We ran SCAN on ScZnGaIn [Pmmm] and found that its electronic DOS in a window of about ±0.2 eV centered on the Fermi energy is 0.295 states/eV per atom and its average vF is 8.381 10⁵ m/s.
When In2CoNiSb2 [R3m] (-0.5% biaxial strain in the (10-10) plane) is calculated with N12, the electronic DOS in a window of about ±0.2 eV centered on the Fermi energy is 0.363 states/eV per atom, the strain energy is 0.517 meV per atom and the average of the two in-plane principal stresses (tension taken as positive) is -0.800 GPa.
We ran r²SCAN+rVV10 on PtTe5 [Cmmm] (at 4.5 GPa) and found that its electronic DOS in a window of about ±0.2 eV centered on the Fermi energy is 0.340 states/eV per atom.
We ran AM05 on LaCuSb [P6_3mc] (lattice fixed to that of LaPtSb) and found that its electronic DOS in a window of about ±0.2 eV centered on the Fermi energy is 0.795 states/eV per atom.
We ran LDA on Al2B3As3Sb2 [Imm2] and found that its electronic DOS in a window of about ±0.2 eV centered on the Fermi energy is 0.104 states/eV per atom.
We ran vdW-DF3-opt2 on ZrTe2 [R-3m] and found that its electronic DOS in a window of about ±0.2 eV centered on the Fermi energy is 0.315 states/eV per atom and its average vF is 5.155 10⁵ m/s.
We ran OFR2 on L12 TaCo3 [Pm-3m] and found that its electronic DOS in a window of about ±0.2 eV centered on the Fermi energy is 0.787 states/eV per atom and its average vF is 2.843 10⁵ m/s.
We ran HSEsol on BaCa4Cd [P4/mmm] (biaxial ε∥ = +3%, (001) plane) and found that its electronic DOS in a window of about ±0.2 eV centered on the Fermi energy is 0.872 states/eV per atom.
When Ca2ZnNSb [P4/mmm] is calculated with SCAN, the electronic DOS in a window of about ±0.2 eV centered on the Fermi energy is 0.104 states/eV per atom.
We ran vdW-DF on Ni3In [P6_3/mmc] (+4.5% biaxial (11-20) strain at constant perpendicular cell length) and found that its electronic DOS in a window of about ±0.2 eV centered on the Fermi energy is 1.502 states/eV per atom, its spin polarisation in the vicinity of the Fermi level is -9.97 % and its largest local spin magnetic moment μ_spin is 0.052 μB.
When TiRuNiAl [F-43m] is calculated with optB88-vdW, the electronic DOS in a window of about ±0.2 eV centered on the Fermi energy is 0.760 states/eV per atom and the average vF is 3.198 10⁵ m/s.
We ran r2SCAN on Nb2MoAl [Ama2] (lattice fixed to that of W2MoAl) and found that its electronic DOS in a window of about ±0.2 eV centered on the Fermi energy is 1.045 states/eV per atom.
We ran r2SCAN on Ag2SbTe [P-6m2] and found that its electronic DOS in a window of about ±0.2 eV centered on the Fermi energy is 0.495 states/eV per atom, its direction-averaged ωp is 6.422 eV, its basal-plane Drude plasma energy ħω_p is 6.085 eV, its free-carrier plasma energy in the c direction is 7.048 eV, its orientation-averaged ρλ product is 11.34 10⁻¹⁶ Ω m² and its resistivity–mean free path product in the basal plane is 12.42 10⁻¹⁶ Ω m².
When BaLiIn3 [I-4m2] (lattice fixed to that of BaZnIn3) is calculated with LDA, the electronic DOS in a window of about ±0.2 eV centered on the Fermi energy is 0.438 states/eV per atom.
When CaNiC [P4_2/mmc] is calculated with WC, the electronic DOS in a window of about ±0.2 eV centered on the Fermi energy is 0.415 states/eV per atom.
We ran HSE06 on Ta2Pd [I4/mcm] (lattice fixed to that of Ta2Ni) and found that its electronic DOS in a window of about ±0.2 eV centered on the Fermi energy is 0.694 states/eV per atom.